Simulation summary

Calculations on the aqueous oxidation of the Ge-Si bond of GeH(SiH3)(OH)-SiH3 (a cluster model of SiGe) by H2O2 with F⁻ (3 further explicit waters, etchant at 1 mol/L, its parts already together, multistep oxidation) with LC-ωPBE-D3(BJ)/SMD//B3LYP-D4 (remark: this method missed its lab check; ωB97M-V's barriers for Ge and SiGe are far above those from measured etch rates) yield a Gibbs energy barrier at 25 °C (largest rise from the reactants or any minimum reached first) of 122.1 kJ/mol and a log10 of the Eyring rate per bond in s⁻¹ (25 °C, 1 mol/L of preassociated etchant) of -8.6.
Calculations on interstitial Au in amorphous Ir$_{45}$Ta$_{55}$ (initially placed in the largest voids and relaxed, averaged over sites) with PBEsol on r²SCAN geometries (remark: not checked against measurements; a learned potential made the glass) yield a solution energy (against bulk Au) of 0.51 eV and a solution energy at the easiest hop's saddle (against bulk Au) of 2.27 eV.
Calculations on an adlayer of MoCp on Si-terminated Mo5Si3(110) (lateral cell area: 1.01 nm²) with optB88-vdW//rev-vdW-DF2 (remark: not checked against measurements; at best metastable in rev-vdW-DF2; a forced packing, past saturation; the program warned about an electronic state) yield a mean formation energy per adsorbate (6.0 per nm², against Mo(s), CH4(g) and H2(g)) of 6.38 eV.
Calculations on the band of the antisymmetric C-H stretch of CH3 bonded to Si (4 modes per cell) at the reacting site after the step SiMe3* → SiMe2* + Me* (earlier: SiMe3(NMe2) dissociates at its bond to NMe2) on Ir(111) (clean) (A$_{cell}$ = 1.0 nm²) with rev-vdW-DF2 (remark: the product may have lower forms) yield a mean length of the stretching bonds of 1.105 Å.
With r²SCAN on r²SCAN+rVV10 geometries, we obtain for an O atom (in C12H10Co2O6; bonded to C, and to 2 Al of the surface; one of 2 alike) of reacted dicobalt hexacarbonyl tert-butylacetylene (rearranged) on Al(111) (clean surface) (adsorbate coverage of 0.91 per nm²) (remark: other products may be lower) a Bader charge of O (ground state) of -1.50 e, a Bader charge of O (with the core hole, counting its charge) of -0.92 e, an adsorbate's gain of Bader electrons with the core hole (which overstates the charge transfer) of 0.48 and a range of the initial-state O 1s shifts over the like atoms (highest less lowest) of 0.10 eV.
Calculations on an O atom (neighbours Ga at 1.93 Å (which has 5 O), In at 2.18 Å (6 O), In at 2.20 Å (6 O), In at 2.23 Å (5 O); 3.97 Å from the defect) at an O vacancy with one H 2.0 Å away (charge -1; as H on metal; the missing O was bonded to 3 In; the metals nearest to the vacant site are In at 1.7 Å, In at 1.7 Å, In at 2.2 Å, Ga at 3.6 Å and Ga at 3.6 Å) in amorphous In-Ga-Zn oxide (In:Ga:Zn = 3:1:2) with r2SCAN (remark: not checked against measurements; a learned potential made the glass; metals trap two of the electrons, and in HSE06 such forms are almost never as stable as charge +1; without the cell's charged background, about 0.2 eV higher per unit of positive charge; with the core hole its sign may differ) yield an initial-state O 1s binding-energy shift (relative to its element's mean in the defect-free film) of -0.34 eV and an initial-state O 1s binding-energy shift (relative to the same atom without the defect) of -0.52 eV.
With ωB97M-V/SMD//B3LYP-D4, we obtain for the aqueous cleavage of the Si-N bond of SiF3-NHBH2 (a cluster model of SiBN) by OH⁻ (3 further explicit waters, etchant at 1 mol/L, associative path) (remark: this method missed its lab check) a Gibbs energy of the reactant complex relative to the separated reactants (25 °C) of 25.3 kJ/mol, a Gibbs energy of the first transition state relative to the separated reactants (Si-O forms and H transfer, 25 °C) of 35.2 kJ/mol, a Gibbs energy of the intermediate relative to the separated reactants (adduct, 25 °C) of -75.4 kJ/mol, a Gibbs energy of the second transition state relative to the separated reactants (Si-N breaks and 2 H transfers, 25 °C) of 23.4 kJ/mol and a Gibbs energy of the product complex relative to the separated reactants (25 °C) of -122.1 kJ/mol.
With r2SCAN, we obtain for an O atom (bonded to 1 In, 1 Ga and 1 Zn; 3.60 Å from the defect) at interstitial H (charge +1; as a hydroxyl; nearest metals Ga at 2.4 Å, Ga at 2.5 Å, In at 2.6 Å, Ga at 2.7 Å and In at 3.0 Å) in a-In–Ga–Zn–O with cation ratio In:Ga:Zn = 1:2:1 (remark: not checked against measurements; a learned potential made the glass; without the cell's charged background, about 0.2 eV higher per unit of positive charge; with the core hole its sign may differ) an initial-state O 1s binding-energy shift (relative to its element's mean in the defect-free film) of -0.09 eV and an initial-state O 1s binding-energy shift (relative to the same atom without the defect) of 0.11 eV.
With PBEsol on HSE06 geometries, we obtain for antisite Ga on the As sublattice complexed with substitutional Si on the As site in zinc-blende GaAs (charge +1, spin 1, about Cs symmetry, nucleus: Si with 4 Ga at 2.36 to 2.45 Å, part of the defect, 4.05 Å from the atom with the most spin) (remark: the ground state is unsure; a mean over unlike nuclei or directions; not a gapped ground state in this method; the isotropic part lacks core polarization) an isotropic ²⁹Si hyperfine coupling a of -0.53 MHz and an axial ²⁹Si hyperfine coupling b (A∥ = a + 2b) of 0.68 MHz.
Calculations on GaInSe$_3$ monolayer, α-In$_2$Se$_3$ structure, selenium-gallium-selenium-indium-selenium from the bottom (polar structure (tetrahedral metal below), homogeneous polarization reversal with the lattice held fixed) with HSE06 on r²SCAN+rVV10 geometries (remark: not checked against measurements; not at this method's own saddle) yield a switching barrier (from the polar form) of 428.13 meV per 5-atom cell.
With r²SCAN on r²SCAN+rVV10 geometries, we obtain for an O atom (in C6O5W; bonded to C; 5.1 Å above the adsorbate-free surface's top heavy atom) of reacted W(CO)6 (split into C6O5W (on Al and N) and O (on Al)) on clean AlN(10$\bar{1}$0) surface (adsorbate coverage of 1.08 per nm²) (remark: other products may be lower; less sure, as electrons probably drifted into a level that the hole pulls down) a Bader charge of O (with the core hole, counting its charge) of -0.67 e and an adsorbate's gain of Bader electrons with the core hole (which overstates the charge transfer) of 0.32.
With HSE06, we obtain for interstitial H near the interface of amorphous La2O3 on amorphous SiO2 (3.5 Å into the amorphous SiO2 from interface 2, bonded to 1 O at charge +1, bonded to 1 Si at charge -1) (remark: one site in one model; one charge is only metastable; includes a wider rearrangement of the stack; this method missed its lab check) a transition level above valence band of amorphous La2O3 (+1/0) of 4.84 eV, a transition level below conduction band of amorphous La2O3 (+1/0) of -0.12 eV, a transition level above valence band of amorphous SiO2 (+1/0) of 7.04 eV and a transition level below conduction band of amorphous SiO2 (+1/0) of 0.43 eV.
With r²SCAN with semicore states, we obtain for an O atom (bonded to 2 In and 2 Zn at 1.96 to 2.25 Å) in indium zinc oxide (amorphous, 1 In per 2 Zn) (quenched sample no. 5, free of defects) (remark: such values missed their lab check; a learned potential made the glass) a quadrupole coupling C_Q of ¹⁷O of -3.57 MHz.
With r²SCAN+rVV10, we obtain for the etch step HCl(g) → Cl (on 2 Zr) + H (on 1 O), with the surface's O-Zr formed (HCl splitting its H-Cl bond, starting over Zr and O) on clean m-ZrO$_2$ (001) surface (1.07 nm² slab model) (remark: not checked against measurements; the surface is metastable, as it has a lower form) a reaction energy (from the separated reactants to the product) of -1.69 eV.
With LAK on r²SCAN geometries, we obtain for an O atom (bonded to 1 In and 2 Ga; 3.50 Å from the defect) at interstitial H (charge -1; as a hydroxyl; nearest metals Ga at 2.4 Å, In at 2.7 Å, Ga at 2.8 Å, Ga at 3.1 Å and Ga at 3.2 Å) in indium gallium oxide (amorphous, 1 In per 2 Ga) (remark: such values missed their lab check; a learned potential made the glass; metals trap two of the electrons, and in HSE06 such forms are almost never as stable as charge +1; includes a lasting rearrangement of the glass) a quadrupole coupling C_Q of ¹⁷O of -5.20 MHz.
With LAK on r²SCAN geometries, we obtain for a Zn atom (bonded to 4 O; 3.90 Å from the defect) at interstitial H (charge -1; as H on metal; nearest metals Zn at 1.6 Å, Zn at 1.7 Å, In at 3.3 Å, Zn at 3.5 Å and In at 3.6 Å) in indium zinc oxide (amorphous, 1 In per 1 Zn) (remark: such values missed their lab check; a learned potential made the glass; usually not the lowest form at this charge) a quadrupole coupling C_Q of ⁶⁷Zn of 33.2 MHz.